## fcc Cu(111) / 1 atomic plane of hcp Ti(0001) / fcc Cu(111) junction, bottom layer first, near-coincidence cell with 4, 3 and 4 surface unit cells, strain no more than 0.4%, twist angles between neighbouring crystals' close-packed directions θ1 = 30°, θ2 = 30°, leads mutually twinned
PBEsol results
remark: the same calculation in r2SCAN missed its lab check; an idealized interface; a layer is distorted or partly rebuilt
work of adhesion (between the lower Cu and the Ti): 3.60 J/m²
work of adhesion (between the Ti and the upper Cu): 3.71 J/m²